Formula; Case; Functional; Result
isolated Ca⁰–Y⁰ atom pair; minimum-energy electronic state among those found; scalar-relativistic r²SCAN; "E(next) − E(lowest) for the electron configurations found at R = 1.3 Å 0.27 eV; E(next) − E(lowest) for the electron configurations found at R = 1.4 Å 0.40 eV; E(next) − E(lowest) for the electron configurations found at R = 1.5 Å 0.49 eV; E(next) − E(lowest) for the electron configurations found at R = 1.6 Å 0.42 eV; E(next) − E(lowest) for the electron configurations found at R = 1.8 Å 0.44 eV; E(next) − E(lowest) for the electron configurations found at R = 2 Å 0.07 eV"
isolated Cu⁰–As⁰ atom pair; minimum-energy electronic state among those found; scalar-relativistic r²SCAN; "E(next) − E(lowest) for the electron configurations found at R = 0.35 Å 0.31 eV; E(next) − E(lowest) for the electron configurations found at R = 0.4 Å 0.77 eV; E(next) − E(lowest) for the electron configurations found at R = 0.45 Å 0.14 eV; E(next) − E(lowest) for the electron configurations found at R = 0.5 Å 0.14 eV; E(next) − E(lowest) for the electron configurations found at R = 0.9 Å 0.29 eV; E(next) − E(lowest) for the electron configurations found at R = 1 Å 0.46 eV"
isolated Ar⁰–Se⁰ atom pair; minimum-energy electronic state among those found; scalar-relativistic r²SCAN; "E(next) − E(lowest) for the electron configurations found at R = 0.8 Å 0.24 eV; E(next) − E(lowest) for the electron configurations found at R = 2.2 Å 0.48 eV; E(next) − E(lowest) for the electron configurations found at R = 2.4 Å 0.34 eV; E(next) − E(lowest) for the electron configurations found at R = 2.6 Å 0.78 eV; E(next) − E(lowest) for the electron configurations found at R = 2.8 Å 0.46 eV; E(next) − E(lowest) for the electron configurations found at R = 3 Å 0.27 eV"
isolated F⁰–Bi⁰ atom pair; minimum-energy electronic state among those found; scalar-relativistic r²SCAN; "E(next) − E(lowest) for the electron configurations found at R = 0.25 Å 0.05 eV; E(next) − E(lowest) for the electron configurations found at R = 0.3 Å 0.19 eV; E(next) − E(lowest) for the electron configurations found at R = 0.35 Å 0.50 eV; E(next) − E(lowest) for the electron configurations found at R = 0.4 Å 0.42 eV; E(next) − E(lowest) for the electron configurations found at R = 0.9 Å 0.32 eV; E(next) − E(lowest) for the electron configurations found at R = 1 Å 0.64 eV"
isolated La⁰–Lu⁰ atom pair; minimum-energy electronic state among those found; scalar-relativistic r²SCAN; "E(next) − E(lowest) for the electron configurations found at R = 1.2 Å 0.05 eV; E(next) − E(lowest) for the electron configurations found at R = 1.3 Å 0.22 eV; E(next) − E(lowest) for the electron configurations found at R = 1.4 Å 0.52 eV; E(next) − E(lowest) for the electron configurations found at R = 1.5 Å 0.69 eV; E(next) − E(lowest) for the electron configurations found at R = 1.6 Å 0.66 eV; E(next) − E(lowest) for the electron configurations found at R = 1.8 Å 0.23 eV"
isolated Ir⁰–Pb⁰ atom pair; minimum-energy electronic state among those found; scalar-relativistic r²SCAN; "E(next) − E(lowest) for the electron configurations found at R = 1.4 Å 0.12 eV; E(next) − E(lowest) for the electron configurations found at R = 1.8 Å 0.16 eV; E(next) − E(lowest) for the electron configurations found at R = 2 Å 0.62 eV; E(next) − E(lowest) for the electron configurations found at R = 2.2 Å 0.72 eV; E(next) − E(lowest) for the electron configurations found at R = 2.4 Å 0.75 eV"
isolated K⁰–Sr⁰ atom pair; minimum-energy electronic state among those found; scalar-relativistic r²SCAN; "E(next) − E(lowest) for the electron configurations found at R = 2.6 Å 0.36 eV; E(next) − E(lowest) for the electron configurations found at R = 2.8 Å 0.27 eV; E(next) − E(lowest) for the electron configurations found at R = 3 Å 0.14 eV; E(next) − E(lowest) for the electron configurations found at R = 3.25 Å 0.06 eV; E(next) − E(lowest) for the electron configurations found at R = 3.5 Å 0.24 eV; E(next) − E(lowest) for the electron configurations found at R = 3.75 Å 0.40 eV"
isolated Cu⁰–Kr⁰ atom pair; minimum-energy electronic state among those found; scalar-relativistic r²SCAN; "E(next) − E(lowest) for the electron configurations found at R = 0.25 Å 0.45 eV; E(next) − E(lowest) for the electron configurations found at R = 0.4 Å 0.14 eV; E(next) − E(lowest) for the electron configurations found at R = 0.45 Å 0.95 eV; E(next) − E(lowest) for the electron configurations found at R = 0.5 Å 0.09 eV; E(next) − E(lowest) for the electron configurations found at R = 0.6 Å 0.28 eV"
an isolated pair of neutral S and Os atoms; lowest electronic state found; scalar-relativistic r²SCAN; "E(next) − E(lowest) for the electron configurations found at R = 1.5 Å 0.47 eV; E(next) − E(lowest) for the electron configurations found at R = 1.6 Å 0.12 eV; E(next) − E(lowest) for the electron configurations found at R = 1.8 Å 0.04 eV; E(next) − E(lowest) for the electron configurations found at R = 2 Å 0.15 eV"
isolated Mn⁰–Cs⁰ atom pair; minimum-energy electronic state among those found; scalar-relativistic r²SCAN; "E(next) − E(lowest) for the electron configurations found at R = 2 Å 0.35 eV; E(next) − E(lowest) for the electron configurations found at R = 2.2 Å 0.54 eV; E(next) − E(lowest) for the electron configurations found at R = 2.4 Å 0.43 eV; E(next) − E(lowest) for the electron configurations found at R = 2.6 Å 0.35 eV; E(next) − E(lowest) for the electron configurations found at R = 2.8 Å 0.31 eV; E(next) − E(lowest) for the electron configurations found at R = 3 Å 0.24 eV"
isolated Re⁰–Pb⁰ atom pair; minimum-energy electronic state among those found; scalar-relativistic r²SCAN; "E(next) − E(lowest) for the electron configurations found at R = 0.45 Å 0.79 eV; E(next) − E(lowest) for the electron configurations found at R = 1.3 Å 0.90 eV; E(next) − E(lowest) for the electron configurations found at R = 1.4 Å 0.04 eV; E(next) − E(lowest) for the electron configurations found at R = 1.6 Å 0.39 eV; E(next) − E(lowest) for the electron configurations found at R = 1.8 Å 0.64 eV"
isolated Rb⁰–Pd⁰ atom pair; minimum-energy electronic state among those found; scalar-relativistic r²SCAN; "E(next) − E(lowest) for the electron configurations found at R = 0.3 Å 0.42 eV; E(next) − E(lowest) for the electron configurations found at R = 0.35 Å 0.86 eV; E(next) − E(lowest) for the electron configurations found at R = 0.4 Å 0.55 eV; E(next) − E(lowest) for the electron configurations found at R = 0.5 Å 0.12 eV; E(next) − E(lowest) for the electron configurations found at R = 0.7 Å 0.87 eV"
isolated N⁰–Mo⁰ atom pair; minimum-energy electronic state among those found; scalar-relativistic r²SCAN; "E(next) − E(lowest) for the electron configurations found at R = 0.15 Å 0.62 eV; E(next) − E(lowest) for the electron configurations found at R = 0.7 Å 0.11 eV; E(next) − E(lowest) for the electron configurations found at R = 0.8 Å 0.56 eV; E(next) − E(lowest) for the electron configurations found at R = 0.9 Å 0.10 eV; E(next) − E(lowest) for the electron configurations found at R = 1 Å 0.56 eV; E(next) − E(lowest) for the electron configurations found at R = 1.1 Å 0.93 eV"
isolated Co⁰–Os⁰ atom pair; minimum-energy electronic state among those found; scalar-relativistic r²SCAN; "E(next) − E(lowest) for the electron configurations found at R = 0.35 Å 0.53 eV; E(next) − E(lowest) for the electron configurations found at R = 0.4 Å 0.01 eV; E(next) − E(lowest) for the electron configurations found at R = 0.45 Å 0.36 eV; E(next) − E(lowest) for the electron configurations found at R = 0.5 Å 0.78 eV; E(next) − E(lowest) for the electron configurations found at R = 0.7 Å 0.26 eV; E(next) − E(lowest) for the electron configurations found at R = 0.8 Å 0.70 eV"
an isolated pair of neutral Li and Ne atoms; lowest electronic state found; scalar-relativistic r²SCAN; "E(next) − E(lowest) for the electron configurations found at R = 0.05 Å 0.49 eV; E(next) − E(lowest) for the electron configurations found at R = 0.07 Å 0.89 eV; E(next) − E(lowest) for the electron configurations found at R = 0.4 Å 0.95 eV; E(next) − E(lowest) for the electron configurations found at R = 0.45 Å 0.87 eV; E(next) − E(lowest) for the electron configurations found at R = 0.5 Å 0.90 eV"
isolated Ar⁰–Ti⁰ atom pair; minimum-energy electronic state among those found; scalar-relativistic r²SCAN; "E(next) − E(lowest) for the electron configurations found at R = 0.2 Å 0.89 eV; E(next) − E(lowest) for the electron configurations found at R = 0.25 Å 0.29 eV; E(next) − E(lowest) for the electron configurations found at R = 0.3 Å 0.57 eV; E(next) − E(lowest) for the electron configurations found at R = 0.35 Å 0.44 eV; E(next) − E(lowest) for the electron configurations found at R = 0.4 Å 0.69 eV; E(next) − E(lowest) for the electron configurations found at R = 0.5 Å 0.75 eV"